Task: estimate the LAK on r2SCAN geometries result for an In atom (bonded to 5 O; to 6 O without the defect; 3.59 Å from the defect) at an O vacancy with one H 3.5 Å away (charge -1; as H on metal; the missing O was bonded to 1 Ga and 3 Zn; the metals nearest to the vacant site are Zn at 1.5 Å, Ga at 1.7 Å, Zn at 2.0 Å, In at 3.3 Å and Ga at 3.5 Å) in In-Ga-Zn oxide (amorphous, 3:2:1 metal atomic ratio) (remark: such values missed their lab check, which had only other elements; a learned potential made the glass; metals trap two of the electrons, and in HSE06 such forms are almost never as stable as charge +1; the sign means little, as η is near 1).
Answer: C_Q(¹¹⁵In) 351 MHz

Task: estimate the DD-RSH-CAM result for Pb substituting for Ti in cubic perovskite TiSrO₃ (remark: this charge state isn't settled).
Answer: Pb–O nearest-neighbour bond length for charge -2 2.28 angstrom and off-centre displacement of the Pb atom at charge -2 0.21 angstrom

Task: estimate the r2SCAN + T-matrix and Boltzmann transport result for Ge substituting for Al in AlSb [F4̄3m, #216] (q = -1, Ge relaxed off-site to a vacancy–interstitial-like geometry, no electron–phonon scattering, defect density 1e20 cm⁻³) (remark: this method missed its lab check on dopants that give free carriers; the defect's scattering is probably a little low).
Answer: κ_lat at room temperature with boundary scattering (L = 20 nm) 3.82 W/(m K), κ_lat at room temperature with boundary scattering (L = 100 nm) 6.75 W/(m K) and κ_lat at room temperature with boundary scattering (L = 1000 nm) 11.0 W/(m K)

Task: estimate the harmonic transition-state theory on rev-vdW-DF2 result for the reaction Ir(C2H4)(Cp)* → Ir(C2H4)* + (Cp)* on Ir(100) (remark: this method missed its lab check on barriers).
Answer: lg(k_rev/s⁻¹) at 300 °C, site-normalised, unit coverages -0.2